Computed values

Within r2SCAN+rVV10 with HSE06 band edges, a ScPt₃(100)/cubic SrZrO₃(100) Schottky contact (remark: this method failed a lab check: a barrier's change between two metals on one substrate) is found to have a Φ_Bn of 0.724 eV and a Φ_Bp of 4.12 eV.

a Nb(110)/CdF₂(110) Schottky contact, lattice match 2 was studied in r2SCAN+rVV10 with HSE06 band edges (remark: this method failed a lab check: a barrier's change between two metals on one substrate), where its Φ_Bn equals -0.00131 eV and its Φ_Bp equals 5.23 eV.

a Ti₈C₅(0001)/La₂Si₂O₇(001) Schottky contact was studied in r2SCAN+rVV10 with HSE06 band edges (remark: this method failed a lab check: a barrier's change between two metals on one substrate), where its Φ_Bn equals 2.95 eV and its Φ_Bp equals 4.00 eV.

monoclinic Y₂BiInTa₂O₁₂ (space group P2/c) was studied in PBEsol, where its ΔE_f equals -2.61 eV per atom.